compound  system  functional  remark  transition level above valence band of amorphous InGa3Zn2O8 (+3/+2) [eV]  transition level above valence band of amorphous InGa3Zn2O8 (+2/+1) [eV]
V_O–N complex near the a-Al2O3/a-InGa3Zn2O8 interface  0.8 angstroms inside the InGa3Zn2O8 (amorphous) from interface 2  r2SCAN  one site in one model; a metastable level in HSE06; the glass itself may hold the carrier; includes a wider rearrangement of the stack; the same calculation in HSE06 missed its lab check  0.69  0.29